First-principles data

pristine W(110), reaction Si(OH)(OtBu)3 → Si(OtBu)3* + OH* (Si(OH)(OtBu)3 = tris(tert-butoxy)(hydroxy)silane), 1.13 nm² surface unit cell, gas-phase pressure of 10 Pa by transition-state theory on rev-vdW-DF2//r2SCAN+rVV10 (remark: this method missed its lab check on sticking probabilities; crowded by its periodic images; the adsorbed molecule has a nearly broken bond; the saddle may be that of another motion) => log10 of the forward rate constant from the adsorbed state (s⁻¹) at 250 °C 12.1
ferroelectric orthorhombic hafnium oxide, H$_{\mathrm{i}}$-Si$_{\mathrm{Hf}}$, charge +1, C1 symmetry, atom: the defect's H, with 1 O and 1 Hf as neighbours by DFT-r2SCAN => bond angle θ(O-H-Hf) 140 degrees, H···A distance (A = nearest acceptor faced by O–H, here O) 1.81 Å, donor–acceptor distance d(O···O) for the closest acceptor faced by O–H 2.69 Å, ∠O–H···O (nearest acceptor faced by O–H) 148 degrees
Me-amd* + SiH$_{2}$* formation from SiH$_{2}$N(C(CH$_{3}$)(NCH$_{3}$))(CH$_{3}$)* on (111)-oriented, Si-terminated NiSi$_{2}$, Me-amd: N,N'-dimethylacetamidinate by r2SCAN+rVV10//rev-vdW-DF2 (remark: the same calculation in rev-vdW-DF2 missed its lab check) => activation energy (E$_{a}$) relative to the adsorbed reactant state 0.77 eV
Si(100)-(2×1) with the dangling bond of every dimer atom saturated by one Cl, Hf atom (in C4H12HfO4; bonded to 4 O, and to 2 Cl of the surface) of reacted Hf(OMe)4 (turned into C4H12Cl2HfO4 (with Cl2 from the slab, on Si)), adsorbate coverage of 0.85 per nm² by HSE06 ΔSCF on r2SCAN+rVV10 geometries (remark: not checked against measurements; other products may be lower; less sure for a transition metal in a compound) => core-level Hf 4f7/2 binding-energy shift (relative to Hf bonded to 4 O in gaseous Hf(OMe)4) 0.33 eV
clean C54-TiSi$_{2}$(001) surface, reaction Hf(NMe2)4 → C8H23HfN4* + H* (by C-H scission; Hf(NMe2)4 = tetrakis(dimethylamido)hafnium), 1.57 nm² supercell by optB88-vdW//r2SCAN+rVV10 (remark: r2SCAN+rVV10 missed its lab check on barriers; the slab has a lower form) => barrier height measured from the adsorbed state 1.03 eV, apparent barrier (transition state vs. separated reactants) -2.30 eV
monoclinic (P21/c) Hf0.5Zr0.5O2 with Ge on 6.25% of the cation sites and uncompensated vacancies on 1.56% of the O sites, stress-free, one quasi-random Hf15Zr15Ge2O63 cell by DFT-r2SCAN (remark: not checked against measurements) => tr(ε^S)/3 (static, relative) 18.7, orientationally averaged ε$_{∞}$ 4.72, minimum principal value of the static relative permittivity tensor at fixed strain 16.1, intermediate principal component of the static permittivity tensor (clamped) 19.1, ε$_{max}$^S (static, largest principal value) 20.9
wurtzite GaN (P63mc), Sr on Ga's site, charge -1 by HSE06 (partly with r2SCAN force constants) + T-matrix (remark: not checked against measurements; the defect's scattering is probably a little low; a weak resonance can come from the cell's size; from a small supercell, whose images affect the defect strongly) => frequency of resonant phonon scattering 2.8 THz
low-density a-InGaZnO$_{4}$ (ρ = 5.53 g/cm³), O atom (neighbours Ga at 1.82 Å (which has 4 O), Zn at 1.99 Å (4 O), In at 2.09 Å (5 O)), quenched sample no. 3, free of defects, convolved with a 1 eV broadening function, energies calibrated on the observed peak of ZnO by r2SCAN with half a core hole (remark: such values missed their lab check; a learned potential made the glass) => rising-edge energy at 0.25 Mb in the O K-edge absorption spectrum 532.34 eV, O K-edge XAS centroid (528–548 eV) 538.85 eV, O K-edge XAS peak position (1st of 3 peaks) 536.2 eV, position of the 2nd of 3 oxygen K-edge absorption peaks 538.9 eV, oxygen K-edge NEXAFS peak position (3rd peak out of 3) 544.1 eV
uncoated TiN(100) substrate, ordered monolayer of the carboxylic acid C7H6O2 (R-COOH → RCOO* + ½ H2, R = phenyl), 4.48 molecules per square nanometre, with 2 in the computational cell by r2SCAN+rVV10 on rev-vdW-DF2 geometries (remark: this kind of calculation missed its lab check; such changes were mostly too negative) => WF shift vs. uncoated substrate -0.08 eV
SiH2(NHtBu)2 adsorbed on α-quartz SiO2(0001) with 9.7 geminal silanols per nm², non-dissociative adsorption, θ = 0.70 nm⁻² by ωB97M-V//r2SCAN+rVV10 (remark: the same calculation in r2SCAN+rVV10 missed its lab check) => adsorption energy (negative if bound) -0.83 eV
CH$_{3}$CNHCH on the (111) surface of rhodium by rev-vdW-DF2 => nearest surface Rh distance from adsorbate C 1.93 Å, C–H bond distance in the adsorbate 1.10 Å, maximum C-N bond length within the adsorbate 1.42 Å, N–H bond distance in the adsorbate 1.03 Å, d(C–C) in the adsorbate 1.49 Å
amorphous Al$_{2}$O$_{3}$ surface bearing 7.2 OH groups per nm², full inhibitor layer of dichlorodimethylsilane (bound by SiMe2Cl2 + H* → SiC2H6Cl* + HCl), 1.11 nm² supercell, coverage of 3.6 molecules/nm² by r2SCAN+rVV10 (remark: this method missed its lab check on layers' densities and losses; one patch of a glass that a learned potential made; the slab has a lower form) => mean reaction energy per molecule -0.44 eV, reaction energy for re-adsorption of the most weakly bound molecule 0.04 eV
gaseous C12H24Si3 (SMILES C[Si](C)(C)C#C[Si](C)(C)C#C[Si](C)(C)C), from the crystal with space group Fdd2, 2 formula units per primitive cell by rev-vdW-DF2 => magnitude of the molecular dipole 0.26 D, mean r(Si–C) 1.863 Å
Si$_{0.5}$Ge$_{0.5}$(100)-(2×1):H with one H per dimer atom, surface Si atom (bonded to 3 Ge, and to Hf of the adsorbate; 0.2 Å above the adsorbate-free surface's top heavy atom) beside the adsorbed product of the step Si-H* + Hf(NEtMe)4 → Si-Hf(NEtMe)3* + HNEtMe, adsorbate coverage of 0.82 per nm² by r2SCAN on r2SCAN+rVV10 geometries (remark: one random arrangement of the alloy; the product may have lower forms) => Bader charge on Si in the ground state -0.04 e, Bader charge of Si with the core hole (hole charge included) -0.76 e
Y(EtCp)3 adsorbed on bare Cu(111), non-dissociative adsorption, θ = 0.67 nm⁻² by r2SCAN+rVV10 (remark: this method missed its lab check) => adsorption energy (negative if bound) -1.64 eV
rutile tin dioxide, H$_{\mathrm{i}}$, growth conditions chosen to minimise the dopant's formation energy, H chemical potential -0.71 eV referenced to the element by r2SCAN with HSE06 band edges (remark: not checked against measurements) => defect formation energy at the valence band maximum (q = +1) -1.92 eV, ΔH$_{f}$ (E$_{F}$ = E$_{VBM}$ + E$_{g}$/2) -0.50 eV